NaCuTe2(103) in P4/nmm, No. 129 was studied in r²SCAN, where its E_surf equals 0.24 J/m^2. The (131) surface of Nd3FeO6 in Cmc21 was studied in r²SCAN (remark: may be polar), where its E_surf equals 1.20 J/m^2. Tm3N2(10-11) in P-3m1, No. 164 was studied in r2SCAN+D4, where its E_surf equals 1.54 J/m^2. Within r²SCAN, Ba7MgW8O32(210) in P1, No. 1 is found to have an E_surf of 0.50 J/m^2. PaZr2(011) in Cmcm, No. 63 was studied in r2SCAN+rVV10, where its E_surf equals 2.04 J/m^2. ordered Mg0.4Cd0.6Te0.2S0.8(101) in I-4m2, No. 119 was studied in r²SCAN (remark: may be polar), where its E_surf equals 0.53 J/m^2. Within r²SCAN, LaPdGa(101) in Pnma, No. 62 is found to have an E_surf of 0.89 J/m^2. Within r²SCAN, the (001) surface of LiCu2As2 in C2/m is found to have an E_surf of 0.60 J/m^2.